DFT results

According to TASK on r2SCAN geometries, Zn2SnO4 (P4122) with 12.5% of the Zn sites occupied by Sb (3.1×10²¹ cm⁻³) (uncharged dopants in a regular array, each next to 4 oxygen atoms, r2SCAN lattice as before doping, point symmetry 2 at the dopant, SOC ignored) (remark: not checked against measurements) has a theoretical Sb s gap-level centroid, E − E_VBM of 1.20 eV, a theoretical low-energy edge of the Sb s gap level, E − EV of 0.51 eV, a theoretical upper limit of the Sb s impurity level in the bandgap, referenced to the VBM of 1.60 eV, a filling of the Sb s level in the gap of 100 % and a Sb localization of the in-gap Sb-s level of 30 %.